Computed values

| Formula | Symmetry | Case | Functional | Remark | Result | experiment |
|---|---|---|---|---|---|---|
| rutile TiO$_2$ | - | (1 0 0)-oriented surface, film thickness 11.5 Å | Buckingham (force field) | - | surface energy per unit area 2.1 J/m^2 | TiO2 (rutile, P42/mnm): mean surface energy 2.2 J/m² (surface enthalpy) |
| Ru | - | (001)-oriented film, around 9 angstroms thick, outermost ruthenium swapped out for nickel | PBEsol | - | D(E) averaged from about 0.2 eV below to about 0.2 eV above E$_F$ 1.283 states/eV per atom | - |
| O3-NaScO$_2$ | - | (11$\bar{2}$0)-oriented surface, film thickness 9.4 Å | RPBE | doubtful: it includes the strain energy of another functional's geometry | surface energy per unit area 1.3 J/m^2 | - |
| TiSi | Cmmm, orthorhombic | In replacing Si (In$_\text{Si}$), +0.8% (010) epitaxial strain, dopant fraction 1/16 | PBE | doubtful: it includes the strain energy of another functional's geometry | energy of substitution 1.5 eV | - |
| PdSeS | Pca2$_1$, orthorhombic | - | PBEsol | - | mean atomic volume 20 Å^3/atom | - |
| ScAl$_5$N$_6$ | C2/m, monoclinic | (0 1 0)-oriented surface, film thickness 8.8 Å | HSE06 | - | electron affinity χ 3.6 eV | - |
| ordered In$_{0.5}$Ga$_{0.5}$Se | P6$_3$mc, hexagonal | Hg replacing Ga (Hg$_\text{Ga}$), -1.5% (0001) epitaxial strain, dopant fraction 1/8 | SevenNet-l3i5+D3(BJ) (machine-learned potential) | - | energy of substitution 1.1 eV | - |
| CsLuS$_2$ | R$\bar{3}$m, rhombohedral | (11$\bar{2}$0)-oriented surface, film thickness 6.0 Å | PBEsol | - | electron affinity χ 1.8 eV | - |